Simulation summary

compound, symmetry, case, method, remark, result
gas-phase reaction [LiI]2 → 2 LiI, -, -, a collision-limit estimate on ωB97M-V//PBE0-D3(BJ), not checked against measurements, log₁₀ of the upper-bound high-pressure-limit rate coefficient in s⁻¹ at 200 °C -4.1; log₁₀ of the upper-bound high-pressure-limit rate coefficient in s⁻¹ at 300 °C -0.6; log₁₀ of the upper-bound high-pressure-limit rate coefficient in s⁻¹ at 400 °C 1.9
aqueous cleavage of the Ge-N bond of Ge(OH)3-NHGeH3 (a cluster model of germanium oxynitride) by OH⁻, -, "3 additional explicit water molecules, 1 M etchant, associative mechanism", ωB97M-V/SMD//B3LYP-D4, this method missed its lab check, electronic part (gas phase) of the Gibbs activation barrier at 25 °C -111.3 kJ mol⁻¹; continuum solvation correction ΔΔG_solv to the free-energy barrier at 25 °C 69.9 kJ mol⁻¹; zero-point correction to the Gibbs free energy barrier at 25 °C 11.9 kJ mol⁻¹; thermal enthalpy contribution to the Gibbs free energy of activation at 25 °C -6.4 kJ mol⁻¹; entropic contribution (−TΔS‡) to the Gibbs free energy of activation at 25 °C 67.9 kJ mol⁻¹
a free-standing (101) film of 5 cation layers cut from anatase (I41/amd) TiO2, -, bare, HSE06 on r2SCAN+rVV10 geometries, this method missed its lab check; the k-mesh can miss a band edge, ionization energy from the bulk VBM averaged over both surfaces 8.47 eV
bare amorphous HfO2, -, "ligand transfer O* + NbF5 → O-NbF4* + F*, which hands F to a top Hf atom (originally bonded to 5 O), 1.19 nm² cell", RPBE//r2SCAN+rVV10, not checked against measurements; one patch of a glass that a learned potential made, ΔE_rxn (separated reactants → product) -1.45 eV
"(Y, F)-codoped TiO2 in the α-PbO2 structure (1 Y_Ti + 1 F_O in 16 f.u.)", -, "most stable arrangement identified, cell fully relaxed at 0 GPa", PBEsol, the same calculation in r2SCAN+rVV10 missed its lab check; the rutile cell can't hold a distortion that may lower it; these methods wrongly put other TiO2 phases below rutile; the α-PbO2-type cell's phonons weren't tested, energy relative to rutile -30.9 meV per formula unit
the reaction tmeda* + O* → CH3N(CH3)CH2CHN(CH3)CH3* + OH* on Co(0001), -, tmeda: tetramethylethylenediamine, harmonic transition-state theory on rev-vdW-DF2, "this method missed its lab check on barriers; a lower path, on which other bonds change too, may exist", "log10 k_fwd (s⁻¹ per site, unit coverages) at 200 °C -0.7; log10 k_fwd (s⁻¹ per site, unit coverages) at 300 °C 1.7; log10 k_fwd (s⁻¹ per site, unit coverages) at 400 °C 3.3; common logarithm of the rate constant of the back reaction in s⁻¹ per site, at 300 °C and unit coverages 1.5"
Mo(N(CH3)2) adsorbed on Si-terminated tetragonal MoSi2(112), -, -, rev-vdW-DF2, this method missed its lab check, formation energy w.r.t. Mo(s) + CH4(g) + NH3(g) + H2(g) 1.02 eV
CHC adlayer on the Si-terminated C54 TiSi2(111) surface, -, supercell area of 1.36 nm², rev-vdW-DF2, not checked against measurements; the surface itself rearranges, mean energy of formation per adsorbate from CH4(g) and H2(g) at 4.4 per nm² 2.91 eV; mean energy of formation per adsorbate from CH4(g) and H2(g) at 5.9 per nm² 2.90 eV; mean energy of formation per adsorbate from CH4(g) and H2(g) at 7.3 per nm² 3.00 eV; mean energy of formation per adsorbate from CH4(g) and H2(g) at 8.8 per nm² 3.13 eV; mean energy of formation per adsorbate from CH4(g) and H2(g) at 11.7 per nm² 3.33 eV
copper, "Fm-3m, no. 225", "Mo solute atom at the (100) surface, stepped (9 -1 1) surface without reconstruction, 11.4 Å terraces, step edges parallel to [011] and decorated with Mo adatoms 7.6 Å apart", PBEsol, -, magnetic moment on the Mo atom 2.8 Bohr magnetons
β-trisilicon tetranitride, -, "C_N–H_i complex, charge -1, spin 1/2, on the N site with 3 Si at a mean 1.74 Å, about Cs symmetry, nucleus: Si with 4 N at 1.70 to 1.73 Å, 3.12 Å from the atom with the most spin", HSE06, this charge is never the stable one, Voronoi spin population of the atom 0.031 electrons; s contribution to the site's PAW-sphere spin magnetisation 0.013 electrons; p contribution to the site's PAW-sphere spin magnetisation 0.016 electrons; d-orbital spin population in the atom's PAW sphere 0.002 electrons
amorphous indium gallium zinc oxide with an atomic ratio of In:Ga:Zn = 3:2:1, -, "O atom (bonded to 1 In, 2 Ga and 1 Zn at 1.95 to 2.31 Å), sample 2, generated by quenching, no defect introduced", r2SCAN, such values missed their lab check; a learned potential made the glass, ¹⁷O quadrupolar coupling constant C_Q 3.16 MHz; EFG asymmetry parameter η 0.59
gaseous Hf(SiHCl2)F3, -, -, ωB97X-D3(BJ), -, electric dipole magnitude 1.76 D
"I transfer to the surface, SiI3OC(CH3)(CHC(CH3)(O))* → SiI2OC(CH3)(CHC(CH3)(O))* + I*, on Co/Si-terminated CoSi(100)", -, -, harmonic transition-state theory on rev-vdW-DF2, "this method missed its lab check on barriers; a lower, chelated state may have been missed", decadic logarithm of the forward rate coefficient in s⁻¹ at 200 °C 10.3; decadic logarithm of the forward rate coefficient in s⁻¹ at 300 °C 10.8; decadic logarithm of the forward rate coefficient in s⁻¹ at 400 °C 11.2
"monoclinic ZrO2 (space group P21/c) with 6.25% Ge on the cation sublattice, the dopants stacked plane by plane in adjacent cation planes perpendicular to the c axis of the polar phase", -, Zr30Ge2O64 cell at its equilibrium lattice parameters, r2SCAN, -, "tr(ε^S)/3 (static, relative) 20.2; smallest eigenvalue of the static εr tensor at zero strain change 17.0; median principal value of the static relative permittivity tensor, constant strain 20.6; ε_max^S (static, largest principal value) 22.9"
"initially bare Al(111), after adsorbing 14.5 O per nm²", -, "reaction H2O(g) → O(surface) + H2(g), 0.83 nm² cell", r2SCAN+rVV10, this method missed its lab check, "avg. reaction energy, zero to current coverage -2.61 eV"
diamond cubic Si, Fd-3m, "Sn on Si's site next to interstitial Si, charge +1, spin 1/2, about Cs symmetry, nucleus: Si with 4 Si at 2.35 to 2.38 Å, 3.06 Å from the atom with the most spin, mean of 2 alike", DD-PBE0 on HSE06 geometries, this charge is never the stable one; the isotropic part lacks core polarization, isotropic hyperfine interaction with the ²⁹Si nucleus -15.9 MHz; ²⁹Si anisotropic hyperfine parameter b (with A∥ = a + 2b) -1.43 MHz